Simulation summary

compound	space group	functional	result
Cu$_3$ScTe$_4$	No. 215	r²SCAN+rVV10	plasma frequency 3.59 eV; rms Fermi velocity 3.77 ×10⁵ m/s; resistivity times mean free path 15.6 ×10⁻¹⁶ Ω m²
SrNiSn$_3$	No. 65	r2SCAN	plasma frequency 3.98 eV; rms Fermi velocity 6.36 ×10⁵ m/s; resistivity times mean free path 21.2 ×10⁻¹⁶ Ω m²; lowest plasma frequency 2.50 eV; highest plasma frequency 4.81 eV; resistivity times mean free path along best axis 15.7 ×10⁻¹⁶ Ω m²
Ag3In2Ga5	C2/c	r2SCAN	plasma frequency 5.42 eV; rms Fermi velocity 8.33 ×10⁵ m/s; resistivity times mean free path 14.8 ×10⁻¹⁶ Ω m²; lowest plasma frequency 4.15 eV; highest plasma frequency 6.24 eV; resistivity times mean free path along best axis 11.8 ×10⁻¹⁶ Ω m²
HfNiPdZn	No. 119	r2SCAN	plasma frequency 2.34 eV; rms Fermi velocity 3.03 ×10⁵ m/s; resistivity times mean free path 36.6 ×10⁻¹⁶ Ω m²; lowest plasma frequency 1.78 eV; highest plasma frequency 2.57 eV; resistivity times mean free path along best axis 35.1 ×10⁻¹⁶ Ω m²
CaCu$_2$Al$_4$	No. 62	r2SCAN	plasma frequency 4.30 eV; rms Fermi velocity 6.21 ×10⁵ m/s; resistivity times mean free path 17.9 ×10⁻¹⁶ Ω m²; lowest plasma frequency 2.98 eV; highest plasma frequency 5.87 eV; resistivity times mean free path along best axis 10.7 ×10⁻¹⁶ Ω m²
Pd$_7$Au$_5$	No. 12	r2SCAN	plasma frequency 4.63 eV; rms Fermi velocity 3.53 ×10⁵ m/s; resistivity times mean free path 10.7 ×10⁻¹⁶ Ω m²; lowest plasma frequency 3.62 eV; highest plasma frequency 5.36 eV; resistivity times mean free path along best axis 7.22 ×10⁻¹⁶ Ω m²
MoRhPd$_2$	No. 160	r2SCAN	plasma frequency 6.59 eV; rms Fermi velocity 5.31 ×10⁵ m/s; resistivity times mean free path 6.61 ×10⁻¹⁶ Ω m²; lowest plasma frequency 4.37 eV; highest plasma frequency 7.46 eV; resistivity times mean free path along best axis 5.13 ×10⁻¹⁶ Ω m²
LaPt$_2$SnSb	No. 129	r2SCAN	plasma frequency 4.56 eV; rms Fermi velocity 6.76 ×10⁵ m/s; resistivity times mean free path 17.5 ×10⁻¹⁶ Ω m²; lowest plasma frequency 3.95 eV; highest plasma frequency 4.84 eV; resistivity times mean free path along best axis 15.7 ×10⁻¹⁶ Ω m²